Computed values

tetragonal CuSr2Si2O7 in P-421m, tetragonal by r²SCAN => net spin moment 0.00 μ_B/atom
monoclinic VZr3Te8 in C2/m, monoclinic by r2SCAN+rVV10 => net spin moment 0.15 μ_B/atom
rhombohedral Rh3CuO6 in R3, rhombohedral by r2SCAN+U => net spin moment 0.20 μ_B/atom
tetragonal ZnAgTl2F6 in I4/mmm, tetragonal by r²SCAN => net spin moment 0.00 μ_B/atom